Simulation summary

Calculations on V2SiMoC4 [P3m1, No. 156] (-1% biaxial strain parallel to (0001)) with GGA-PBEsol yield a volume of 11.2 Å³ per atom.